We ran r²SCAN+rVV10 on Ti2AlN(0001)/ZrRh3(100) and found that its work of separation is 5.77 J/m^2, its shortest distance across the interface is 2.35 Å and its junction contact potential is 0.129 eV.
When MgO(100)/KDyS2(10-14) is calculated with r²SCAN+rVV10, the work of separation is 0.358 J/m^2, the shortest distance across the interface is 2.84 Å and the interface dipole (ID) is 0.311 eV.